{"formula": "the aqueous cleavage of the Si-Ge bond of Si(OH)2-Ge on an edge of a ten-atom cage cut from silicon and capped with H, as on a (100) face, with Si elsewhere (a cluster model of SiGe) by HF", "case": "3 further explicit waters, etchant at 1 mol/L, associative path", "xc": "LC-ωPBE-D3(BJ)/SMD//B3LYP-D4", "remark": "this method missed its lab check; in ωB97M-V/SMD it lies below a neighboring minimum, so is no barrier from that side", "Gibbs energy of the second transition state relative to the separated reactants (Si-Ge breaks, 25 °C) [kJ/mol]": 56.2}
{"formula": "Si–O bond cleavage by H2O in the aluminum silicate cluster Si(OH)3-OAl(OH)2(H2O) in aqueous solution", "case": "3 further explicit waters, in pure water, associative path", "xc": "PBE0-D3(BJ)/SMD//B3LYP-D4", "remark": "this method missed its lab check; includes the metal's uptake of water; the metal may hold too few waters; forms with a further bridge, which can be much lower, were left out", "Gibbs energy of the second transition state relative to the separated reactants (H transfer, 25 °C) [kJ/mol]": 53.4}
{"formula": "aqueous-phase HCl attack cleaving the Zr–N linkage of the Zr(OH)3-NH2 cluster representing an oxidized zirconium nitride surface", "case": "3 further explicit waters, etchant at 1 mol/L, its parts already together, a path on which the metal first binds the new group", "xc": "PBE0-D3(BJ)/SMD//B3LYP-D4", "remark": "this method missed its lab check; includes the metal's uptake of water; the metal may hold too few waters", "Gibbs energy of the second transition state relative to the separated reactants (Zr-O forms and Zr-N breaks, 25 °C) [kJ/mol]": -68.4}
{"formula": "the aqueous cleavage of the Si-O bond of Si(OH)3-OSi(OH)3 (a cluster model of SiO2) by H3PO4", "case": "no further explicit waters, etchant at 1 mol/L, associative path", "xc": "ωB97M-V/SMD//B3LYP-D4", "remark": "this method missed its lab check; the vibrations don't confirm a saddle", "Gibbs energy of the second transition state relative to the separated reactants (Si-O breaks, 25 °C) [kJ/mol]": 68.4}
{"formula": "the aqueous cleavage of the Si-H bond of SiH2(OH)-H by F⁻", "case": "3 further explicit waters, etchant at 1 mol/L, associative path", "xc": "LC-ωPBE-D3(BJ)/SMD//B3LYP-D4", "remark": "this method missed its lab check; no saddle was found, so a constrained structure stands in for it; in ωB97M-V/SMD it lies below a neighboring minimum, so is no barrier from that side", "Gibbs energy of the second transition state relative to the separated reactants (Si-H breaks, 25 °C) [kJ/mol]": 90.3}
{"formula": "NH4⁺-assisted cleavage by F⁻ of the Si–N bond in a Si(CH3)3-NHSiH3 cluster representing SiCN in water", "case": "3 further explicit waters, etchant at 1 mol/L, its parts already together, associative path", "xc": "LC-ωPBE-D3(BJ)/SMD//B3LYP-D4", "remark": "this method missed its lab check; in ωB97M-V/SMD it lies below a neighboring minimum, so is no barrier from that side", "Gibbs energy of the second transition state relative to the separated reactants (Si-N breaks, 25 °C) [kJ/mol]": 40.0}
{"formula": "aqueous oxidation of the Si-Si bond of SiH3-SiH3 (a cluster model of silicon) by H2O2 with HCl", "case": "3 further explicit waters, etchant at 1 mol/L, its parts already together, multistep oxidation", "xc": "r2SCAN-D4/SMD//B3LYP-D4", "remark": "this method missed its lab check; in ωB97M-V/SMD it lies below a neighboring minimum, so is no barrier from that side", "Gibbs energy of the second transition state relative to the separated reactants (Si-O forms, Si-Si breaks and O-O breaks, 25 °C) [kJ/mol]": 110.4}
{"formula": "reaction of F⁻ with the SiGe oxide cluster model Ge(OH)F2-OSiH3 that breaks the Ge–O bond in aqueous solution", "case": "3 further explicit waters, etchant at 1 mol/L, associative path", "xc": "PBE0-D3(BJ)/SMD//B3LYP-D4", "remark": "this method missed its lab check; in ωB97M-V/SMD it lies below a neighboring minimum, so is no barrier from that side", "Gibbs energy of the second transition state relative to the separated reactants (H transfer, 25 °C) [kJ/mol]": -11.8, "Gibbs energy of the fourth transition state relative to the separated reactants (H transfer, 25 °C) [kJ/mol]": -2.6}
{"formula": "Si-O bond cleavage in the borosilicate glass cluster model Si(OH)3-OB(OH)2 by two HF molecules in aqueous solution", "case": "3 further explicit waters, etchant at 1 mol/L, its parts already together, associative path", "xc": "LC-ωPBE-D3(BJ)/SMD//B3LYP-D4", "remark": "this method missed its lab check; in ωB97M-V/SMD it lies below a neighboring minimum, so is no barrier from that side", "Gibbs energy of the second transition state relative to the separated reactants (H transfer, 25 °C) [kJ/mol]": 32.9}
{"formula": "Si–Si bond-breaking reaction between HF and the silicon model molecule SiH3-SiH3 in H2O solution", "case": "4 further explicit waters, etchant at 1 mol/L, associative path", "xc": "r2SCAN-D4/SMD//B3LYP-D4", "remark": "this method missed its lab check; a structure keeps a stray imaginary mode", "Gibbs energy of the second transition state relative to the separated reactants (Si-Si breaks and H transfer, 25 °C) [kJ/mol]": 97.7}
{"formula": "attack of the HO2⁻ anion on the Si-N bond of the silicon nitride model cluster Si(NH2)2(OH)-N(SiH3)2 in aqueous solution, cleaving it with the O-O bond of the anion preserved", "case": "3 further explicit waters, etchant at 1 mol/L, associative path", "xc": "PBE0-D3(BJ)/SMD//B3LYP-D4", "remark": "this method missed its lab check; in ωB97M-V/SMD it lies below a neighboring minimum, so is no barrier from that side", "Gibbs energy of the second transition state relative to the separated reactants (H transfer, 25 °C) [kJ/mol]": 43.6}
{"formula": "the aqueous cleavage of the Si-N bond of SiF2-NH in the ring SiF2NH(SiH2NH) (a cluster model of silicon nitride) by HF with H3O⁺", "case": "3 further explicit waters, etchant at 1 mol/L, its parts already together, associative path", "xc": "r2SCAN-D4/SMD//B3LYP-D4", "remark": "this method missed its lab check; in ωB97M-V/SMD it lies below a neighboring minimum, so is no barrier from that side; a structure keeps a stray imaginary mode", "Gibbs energy of the second transition state relative to the separated reactants (Si-N breaks, 25 °C) [kJ/mol]": -82.4}
{"formula": "HF-induced splitting of Ga(OH)2(H2O)-NHGa(OH)2(H2O) (GaN model cluster) at its Ga–N bond with H3O⁺ as co-reactant under aqueous conditions", "case": "3 further explicit waters, etchant at 1 mol/L, its parts already together, a path on which the metal first binds the new group", "xc": "PBE0-D3(BJ)/SMD//B3LYP-D4", "remark": "this method missed its lab check; no saddle was found, so a constrained structure stands in for it; includes the metal's uptake of water; the metal may hold too few waters; forms with a further bridge, which can be much lower, were left out", "Gibbs energy of the second transition state relative to the separated reactants (Ga-N breaks, 25 °C) [kJ/mol]": 6.3}
{"formula": "aqueous-phase scission of the scandium–oxygen bond in ScF2(H2O)-OSc(OH)2(H2O) (a molecular model for Sc2O3) by H3PO4", "case": "3 further explicit waters, etchant at 1 mol/L, a path on which the metal first binds the new group", "xc": "r2SCAN-D4/SMD//B3LYP-D4", "remark": "this method missed its lab check; in ωB97M-V/SMD it lies below a neighboring minimum, so is no barrier from that side; includes the metal's uptake of water; the metal may hold too few waters; forms with a further bridge, which can be much lower, were left out", "Gibbs energy of the second transition state relative to the separated reactants (H transfer, 25 °C) [kJ/mol]": -131.2}
{"formula": "cleavage of the Si–Sb bond between Si(OH)3 and SbH2 by HF2⁻ (aq), cluster model of antimony-doped Si", "case": "3 further explicit waters, etchant at 1 mol/L, associative path", "xc": "ωB97M-V/SMD//B3LYP-D4", "remark": "this method missed its lab check; in ωB97M-V/SMD it lies below a neighboring minimum, so is no barrier from that side", "Gibbs energy of the second transition state relative to the separated reactants (Si-Sb breaks, 25 °C) [kJ/mol]": 24.2}
{"formula": "the aqueous oxidation of the Si-H bond of SiH(NH2)2-H (a cluster model of hydrogen-rich nitride or polysilazane) by H2O2", "case": "3 further explicit waters, etchant at 1 mol/L, multistep oxidation", "xc": "PBE0-D3(BJ)/SMD//B3LYP-D4", "remark": "this method missed its lab check; in ωB97M-V/SMD it lies below a neighboring minimum, so is no barrier from that side", "Gibbs energy of the second transition state relative to the separated reactants (2 H transfers, 25 °C) [kJ/mol]": 35.5}
{"formula": "the aqueous cleavage of the Ge-Si bond of GeH(OH)2-SiH3 (a cluster model of SiGe) by acid hydrolysis with H3O⁺", "case": "3 further explicit waters, etchant at 1 mol/L, dissociative path", "xc": "r2SCAN-D4/SMD//B3LYP-D4", "remark": "this method missed its lab check; no saddle was found, so a constrained structure stands in for it; probably too high, as the hydronium must stay beside the bond", "Gibbs energy of the second transition state relative to the separated reactants (Ge-O forms, 25 °C) [kJ/mol]": 137.0}
{"formula": "the aqueous cleavage of the Zn-O bond of Zn(OH)(H2O)2-OZn(OH)(H2O)2 (a cluster model of an oxide of In, Ga, Zn or Sn, such as IGZO or ITO) by oxalic acid", "case": "3 further explicit waters, etchant at 1 mol/L, a path on which the metal first binds the new group", "xc": "ωB97M-V/SMD//B3LYP-D4", "remark": "this method missed its lab check; no saddle was found, so a constrained structure stands in for it; includes the metal's uptake of water; the metal may hold too few waters; forms with a further bridge, which can be much lower, were left out", "Gibbs energy of the second transition state relative to the separated reactants (Zn-O forms, 25 °C) [kJ/mol]": -85.1}
{"formula": "oxidative attack of Br2 on the Ga–N bond of the GaCl2(H2O)–NH2 cluster model of GaN in water", "case": "3 further explicit waters, etchant at 1 mol/L, multistep oxidation", "xc": "LC-ωPBE-D3(BJ)/SMD//B3LYP-D4", "remark": "this method missed its lab check; the vibrations don't confirm a saddle; includes the metal's uptake of water; the metal may hold too few waters", "Gibbs energy of the second transition state relative to the separated reactants (Br-Br breaks, 25 °C) [kJ/mol]": 54.0, "Gibbs energy of the fourth transition state relative to the separated reactants (Ga-N breaks, 25 °C) [kJ/mol]": 43.6}
{"formula": "Si-H cleavage reaction between the F⁻ anion and silicon in aqueous media (cluster model: Si(SiH3)3-H)", "case": "no further explicit waters, etchant at 1 mol/L, associative path", "xc": "LC-ωPBE-D3(BJ)/SMD//B3LYP-D4", "remark": "this method missed its lab check; no saddle was found, so a constrained structure stands in for it; in ωB97M-V/SMD it lies below a neighboring minimum, so is no barrier from that side; with so few waters the separated reactants lie too high, so the etchant seems too reactive", "Gibbs energy of the second transition state relative to the separated reactants (Si-H breaks, 25 °C) [kJ/mol]": 81.1}
{"formula": "In(OH)2(H2O)–PH2 + H2O (aqueous In–P cleavage, InP cluster model)", "case": "3 further explicit waters, in pure water, hydrolysis", "xc": "ωB97M-V/SMD//B3LYP-D4", "remark": "this method missed its lab check; no saddle was found, so a constrained structure stands in for it; includes the metal's uptake of water; the metal may hold too few waters", "Gibbs energy of the second transition state relative to the separated reactants (In-P breaks, 25 °C) [kJ/mol]": 34.0}
{"formula": "aqueous HF plus H3PO4 cleavage of the Si-O bond at Si(OH)2-O in the strained SiO2 ring model Si(OH)2O(SiH2O)", "case": "3 further explicit waters, etchant at 1 mol/L, its parts already together, associative path", "xc": "ωB97M-V/C-PCM//B3LYP-D4", "remark": "this method missed its lab check; in ωB97M-V/SMD it lies below a neighboring minimum, so is no barrier from that side", "Gibbs energy of the second transition state relative to the separated reactants (Si-O breaks and H transfer, 25 °C) [kJ/mol]": -19.3}
{"formula": "aqueous cleavage of the Si-O bond of Si(OH)2-O in the ring Si(OH)2O(SiH2O)4 (a cluster model of SiO2) by HF with H3PO4", "case": "3 further explicit waters, etchant at 1 mol/L, its parts already together, associative path", "xc": "ωB97M-V/SMD//B3LYP-D4", "remark": "this method missed its lab check; in ωB97M-V/SMD it lies below a neighboring minimum, so is no barrier from that side", "Gibbs energy of the second transition state relative to the separated reactants (H transfer, 25 °C) [kJ/mol]": 26.6}